compound; system; method; remark; isotropic hyperfine parameter a for ¹¹B [MHz]; b(¹¹B) (A∥ = a + 2b) [MHz]
zinc-blende boron nitride; C–vacancy defect pair (C_B–Va_N), charge +1, spin 1/2, about C3v symmetry, nucleus: B with 3 N at 1.52 to 1.54 Å, 2.75 Å from the atom with the most spin, mean of 3 alike; r²SCAN on HSE06 geometries; in a test radical the isotropic part was over 25% off the all-electron value; 40.8; 5.36